Calculated properties

Q: What does r2SCAN+rVV10 give for a C atom (bonded to 3 H and C) of intact adsorbed EtSH on clean RuAl(110) surface (θ = 1.00 nm⁻²) (remark: at best metastable, as a reacted form is lower)?
A: The bond length C-H is 1.09 Å, the bond length C-C is 1.51 Å and the height above the adsorbate-free surface's top heavy atom is 4.0 Å.

Q: What does r2SCAN+rVV10 give for a C atom (bonded to 2 H and 2 C; one of 2 alike) of intact adsorbed butanal on Mo(110) slab with a p(2×1) array of O adatoms in threefold-coordinated hollows (½ monolayer) (θ = 0.89 nm⁻²)?
A: The bond length C-H is 1.10 Å, the shortest bond length C-C is 1.52 Å, the longest bond length C-C is 1.53 Å and the height above the adsorbate-free surface's top heavy atom is 2.5 Å.